Computed values

With r²SCAN, we obtain for interstitial antimony diffusion in baddeleyite (zirconia) (path: the lowest for long-range travel within one plane, charge -1) (remark: a rival form or path lies close; it may have changed its form; not checked against measurements) a migration barrier at a hydrostatic volumetric strain of -1.5% of 1.649 eV, a diffusion barrier at -2% equibiaxial strain in the (001) plane of 2.297 eV and a diffusion barrier at +2% equibiaxial strain in the (001) plane of 1.710 eV.
With r²SCAN, we obtain for chromium diffusion via vacancies in hexagonal pentatitanium trisilicide (No. 193) (occupying the Ti lattice site, associated with a missing Ti atom) a Cr magnetic moment in the lowest-energy configuration of 0 Bohr magnetons, a ΔV_rel (ground state) of -13.2 Å^3, a shortest Cr–Ti interatomic distance in the most stable configuration of 2.50 Å and a shortest Cr–Si interatomic distance in the most stable configuration of 2.53 Å.
Calculations on the etch step SF6(g) → F (on 1 Si) + SF5 (on 1 N and 1 Si) (SF6 breaking its S-F bond) on adsorbate-free β-Si3N4(0001) (simulation cell of 1.50 nm²) with HSE06-D3(BJ)//r2SCAN+rVV10 (remark: the surface is metastable, as it has a lower form) yield a theoretical Eg of the thin slab before reaction, surface states included of 3.77 eV, a vacuum-referenced highest occupied eigenvalue of the slab prior to the step of -6.76 eV, a vacuum-referenced lowest unoccupied eigenvalue of the slab prior to the step of -2.99 eV, a theoretical electronic gap of the thin product slab (surface states included, no gas-phase products present) of 2.02 eV, an E_HOMO − E_vac of the slab (after the step, any gaseous product desorbed) of -6.53 eV and a vacuum-referenced energy of the slab's lowest unoccupied state after reaction and desorption of any volatile product of -4.51 eV.
With LDA, we obtain for a bilayer of MoSSe (S-Mo-Se from the bottom) on MoSSe (Se-Mo-S from the bottom) sliding from AbA BcB to AbA CaC stacking (at -4% biaxial strain, sites lettered from the bottom, anions in capitals) (remark: not checked against measurements) a lattice constant set equal to that of the correspondingly strained monolayer of 3.054 Å, a change in the potential step ΔV = V(vacuum above) − V(vacuum below) of 168.6 mV, an out-of-plane 2D switchable polarisation (magnitude of ΔPz/2) of 0.746 pC/m, a sliding barrier ΔE of 17.93 meV per unit cell, a sliding barrier per area ΔE/A of 2.220 meV Å⁻² and a maximum interfacial shear stress between the sliding layers of 645 MPa.
With r2SCAN+rVV10, we obtain for Fe_4 on α-cristobalite SiO2(101) with 4.9 F/nm² (lowest-energy isomer identified, without surface reaction) (remark: this method missed its lab check; rests on an intact structure that is metastable against reacting with the surface) a binding energy per atom relative to isolated adatoms (positive = bound) of 1.93 eV, an adatom detachment energy (one atom, final state an isolated adatom) of 3.07 eV, an excess energy per atom relative to the bulk metal of 2.76 eV, a cluster binding energy per atom with respect to atoms in vacuum (> 0 if bound) of 2.13 eV and a dissociation energy into adsorbed 2-atom and 2-atom clusters of 3.26 eV.
With r²SCAN, we obtain for 2D SnSe (monolayer, SnS prototype) (at +2% strain along the armchair axis with the other axis held, in a form that is relaxed from a start with the two planes slid opposite ways, and the metals close together between the chalcogens, on the polar form's lattice) (remark: not checked against measurements) an energy relative to the polar phase of 144.40 meV per 4-atom cell.
Calculations on thermal ALD of NiAl on Al-terminated NiAl(100) using NiCl2(TMEDA) followed by Al(CH3)3 (doses: 10 Pa for 2 s then 100 Pa for 10 s, with 5 s purges, tmeda: tetramethylethylenediamine) with a mean-field microkinetic model on RPBE//rev-vdW-DF2 (worse than guessing on published processes) (remark: this model missed its lab check; growth from the precursor alone may be false; the precursor already loosens a ligand as it lands; the model has no sink for the precursor's carbon, so any that stays limits growth; the precursor may be bound too weakly, as this method favours another spin; saturation is unsure, as dense layers rebuild the surface; no growth of NiAl, with solid C favoured; that may be false, as this functional puts deposition too far uphill; not yet steady) yield a net Al deposition per ALD cycle at 100 °C of 0.00 atoms/nm², a net Ni deposition per ALD cycle at 100 °C of 0.14 atoms/nm², a net Al deposition per ALD cycle at 200 °C of 0.025 atoms/nm² and a net Ni deposition per ALD cycle at 200 °C of 0.022 atoms/nm².
Calculations on an ordered monolayer of the thiol C11H25NS (R-SH → RS* + H*, R = 11-aminoundecyl, H* on a surface anion) on bare GaN(10-10) with rev-vdW-DF2 (remark: this kind of calculation missed its lab check) yield a coverage Γ of lowest E per molecule (tested at 2.43, 3.04 and 4.06) of 4.06 molecules/nm².
Calculations on the ligand transfer F* + CCl4 → Cl* + CFCl3, which hands Cl to a top Hf atom (originally bonded to 5 F and 3 O) on fluorinated monoclinic HfO2(-111) surface at a F coverage of 18.3 nm⁻² (surface area of 1.31 nm² per cell) with rev-vdW-DF2//r2SCAN+rVV10 (remark: not checked against measurements; other bonds change too; the product has a lower form; the starting site has a lower form; the surface is metastable, as it has a lower form) yield an overall reaction energy, separated reactants to separated products of 1.09 eV and a product desorption energy of 0.43 eV.
With HSE06-D3(BJ)//r2SCAN+rVV10, we obtain for the reaction Sb(CH3)3(g) → Sb(CH3)2* + CH3* (dissociative adsorption; Sb(CH3)2 goes to the As atom and CH3 to the In atom) at two bonded surface atoms (bare In and bare As) on clean InAs(110) (1.57 nm² cell) (remark: not checked against measurements) an adsorption energy before reaction, E(adsorbed) − E(separated) of -1.29 eV and a ΔE_rxn from the separated reactants to the product of -1.35 eV.
With LDA, we obtain for polar orthorhombic (Pca21) Hf0.5Zr0.5O2 with Al on 6.25% of the cation sites and Cl on 3.12% of the anion sites (stress-free, one quasi-random Hf15Zr15Al2O62Cl2 cell, single domain, axis 1 the long one and 3 along the polarization as counted from fluorite) (remark: not checked against measurements) an elastic constant C11 of 346 GPa, an elastic constant C22 of 381 GPa, an elastic constant C33 of 372 GPa, an elastic constant C23 of 127 GPa, an elastic constant C13 of 101 GPa and an elastic constant C12 of 138 GPa.
With r2SCAN+rVV10//rev-vdW-DF2, we obtain for the reaction Ir(cyclo[CCH2CH2CHCHCH2CH2CH])(Cp)* → Ir(Cp)* + cyclo[CCH2CH2CHCHCH2CH2CH]* on Ir(211) (remark: the same calculation in rev-vdW-DF2 missed its lab check; the barrier may be far too high, as the path may not begin at the reactant's lowest pose) a transition-state energy relative to the adsorbed reactant of 0.86 eV.